Calculated properties

r2SCAN+rVV10 predicts that K2SiO2(OH)2·5H2O (P21) has an E_form of -1.47 eV atom⁻¹. r2SCAN predicts that Ag2F8GeSr (P2/m, No. 10) has a pressure coefficient of the band gap dE_g/dP of -3.2 meV/GPa, a theoretical band gap volume deformation potential of 0.13 eV, a theoretical derivative of the smallest direct gap with respect to ln V of 0.13 eV and a K of 39.3 GPa. r2SCAN predicts that KO12PS2Sb2 (P-1, No. 2) has an effective mass of holes at an angle of 6° to [1−11] of 2.5 m₀, an effective mass of holes at an angle of 14° to [110] of 8.9 m₀ and an effective mass of holes at an angle of 21° to [1−1−1] of 11 m₀. r2SCAN shifted to the HSE06 gap predicts that F4Na2Sr (I4_1/amd, No. 141) has a direct absorption onset at α = 1 μm⁻¹ of 8.43 eV, a theoretical onset–gap separation (E_onset − E_gap) of 0.03 eV, a direct absorption onset at α = 10 μm⁻¹ of 9.32 eV, an α at 589 nm (direct transitions only) of 0.00 per μm and a photovoltaic efficiency limit of a 0.5 μm film from direct optical transitions of 0.0 %.